With SOGGA11, we obtain for Sn substituting for Ga (site 5 of 5) in Ga5AlN3As3 [P3m1] (1 in 15) an electronic DOS in a window of about ±0.4 eV centered on the Fermi energy of 0.171 states/eV per atom.

With DFT (PBEsol), we obtain for a zinc-on-iron substitution (ZnFe) in Fe2CoPtNi8 [No. 10] (1 in every 4 substituted) an electronic DOS in a window of about ±0.4 eV centered on the Fermi energy of 1.117 states/eV per atom, a degree of spin polarisation around EF of -47.99 %, a net spin magnetic moment per cell of 21.12 μ_B and a maximum local spin moment of 2.780 μ_B.

With r2SCAN+SOC, we obtain for MoIr6Rh [No. 187] an electronic DOS in a window of about ±0.4 eV centered on the Fermi energy of 0.959 states/eV per atom.

With HISS, we obtain for a nickel-on-copper substitution (NiCu) in Mn2Pd5Cu [No. 139] (1 in every 4 substituted) an electronic DOS in a window of about ±0.4 eV centered on the Fermi energy of 0.296 states/eV per atom, a degree of spin polarisation around EF of -17.78 %, a net spin magnetic moment per cell of 40.37 μ_B and a maximum local spin moment of 4.564 μ_B.

With hybrid DFT (HSE06), we obtain for a neutral vacancy on the aluminum sublattice (VAl) in Ca3Pd4Al4 [No. 121] (33-atom host supercell) an electronic DOS in a window of about ±0.4 eV centered on the Fermi energy of 0.391 states/eV per atom.

Calculations on a neutral vacancy on the platinum sublattice (VPt) (site 2 of 3) in La2Pt4AlGe3 [No. 115] (30-atom host supercell) with hybrid DFT (HSE06) (remark: doubtful: the cell may not be fully relaxed) yield an electronic DOS in a window of about ±0.4 eV centered on the Fermi energy of 0.434 states/eV per atom.

With DFT-LDA, we obtain for Ti4CoAl3 [No. 8] an electronic DOS in a window of about ±0.4 eV centered on the Fermi energy of 1.002 states/eV per atom.

With DFT (r2SCAN), we obtain for a tellurium-on-sulfur substitution (TeS) (4-fold site) in Zr5S8 [No. 166] (1 in every 32 substituted) (remark: doubtful: the cells may differ in a second way, such as a distortion that only some of them made, so their differences needn't come from the stated change) an electronic DOS in a window of about ±0.4 eV centered on the Fermi energy of 0.387 states/eV per atom.

Calculations on a sulfur-on-carbon substitution (SC) in Fe2CoGaC [No. 10] (1 in every 6 substituted) with GAM yield an electronic DOS in a window of about ±0.4 eV centered on the Fermi energy of 0.810 states/eV per atom, a degree of spin polarisation around EF of -55.22 %, a net spin magnetic moment per cell of 30.37 μ_B and a maximum local spin moment of 2.355 μ_B.

With DFT (r2SCAN), we obtain for Mo substituting for Sb in Sc2SbSe [Pnma] (1 in 8) an electronic DOS in a window of about ±0.4 eV centered on the Fermi energy of 0.459 states/eV per atom.

Calculations on a neutral manganese-on-magnesium antisite (MnMg) (next to 10 Mg and 2 Mn) in Mg14MnBi [No. 187] (32-atom host supercell) with r2SCAN+rVV10 yield an electronic DOS in a window of about ±0.4 eV centered on the Fermi energy of 0.442 states/eV per atom, a degree of spin polarisation around EF of -17.07 % and a maximum local spin moment of 4.365 μ_B.

With DFT (r2SCAN), we obtain for a neutral V-on-Ga antisite in V5Ga2C3 [R-3m] (40-atom cell) an electronic DOS in a window of about ±0.4 eV centered on the Fermi energy of 0.547 states/eV per atom.

Calculations on Sr2Ga2Ge [No. 12] with DFT-LDA yield an electronic DOS in a window of about ±0.4 eV centered on the Fermi energy of 0.440 states/eV per atom.

With SOGGA, we obtain for Ba4Co4SiGe3 [No. 107] an electronic DOS in a window of about ±0.4 eV centered on the Fermi energy of 0.781 states/eV per atom.

Calculations on a tantalum-on-vanadium substitution (Ta_V) in WTiV2O8 [No. 65] (1 in every 4 substituted) with DFT (PBEsol) yield an electronic DOS in a window of about ±0.4 eV centered on the Fermi energy of 0.446 states/eV per atom, a degree of spin polarisation around EF of 41.49 %, a net spin magnetic moment per cell of 6.061 μ_B and a maximum local spin moment of 1.459 μ_B.

With DFT (r2SCAN), we obtain for a rhodium-on-cobalt substitution (RhCo) (next to 9 Co and 3 Fe) in Fe2Co3Ni2 [No. 160] (16.7% Rh substitution) an electronic DOS in a window of about ±0.4 eV centered on the Fermi energy of 0.924 states/eV per atom, a degree of spin polarisation around EF of -68.00 %, a net spin magnetic moment per cell of 24.25 μ_B and a maximum local spin moment of 2.962 μ_B.

With DFT (r2SCAN), we obtain for a ruthenium-on-iridium substitution (RuIr) (site 1 of 3) in La2Ir4InGa3 [No. 115] (25% Ru substitution) an electronic DOS in a window of about ±0.4 eV centered on the Fermi energy of 0.486 states/eV per atom.

With AM05, we obtain for Ta2WCN2 [P3m1] an electronic DOS in a window of about ±0.4 eV centered on the Fermi energy of 0.138 states/eV per atom.

Calculations on a neutral Yb-on-Bi antisite in Yb4Bi3 [I-43d] (28-atom cell) with DFT (PBEsol) (remark: doubtful) yield an electronic DOS in a window of about ±0.4 eV centered on the Fermi energy of 8.665 states/eV per atom.

Calculations on a molybdenum-on-tungsten substitution (MoW) in W2Cr2CN3 [No. 187] (12.5% Mo substitution) with DFT (PBEsol) yield an electronic DOS in a window of about ±0.4 eV centered on the Fermi energy of 0.546 states/eV per atom.

With r2SCAN+SOC, we obtain for a neutral Pd vacancy (8-fold site) in Sc5RhPd4 [P4/mmm] (40-atom cell) an electronic DOS in a window of about ±0.4 eV centered on the Fermi energy of 0.651 states/eV per atom.

Calculations on a neutral vacancy on the selenium sublattice (VSe) (site 2 of 2) in Pd3Se4 [No. 166] (28-atom host supercell) with optB88-vdW yield an electronic DOS in a window of about ±0.4 eV centered on the Fermi energy of 0.389 states/eV per atom.

With DFT (PBEsol), we obtain for neutral boron in an interstitial position (B_i) in Au2Ag [No. 139] (27-atom host supercell) an electronic DOS in a window of about ±0.4 eV centered on the Fermi energy of 0.302 states/eV per atom.

With DFT-LDA, we obtain for a nickel-on-titanium substitution (NiTi) in ZrTiTe4 [No. 10] (1 in every 4 substituted) an electronic DOS in a window of about ±0.4 eV centered on the Fermi energy of 0.540 states/eV per atom.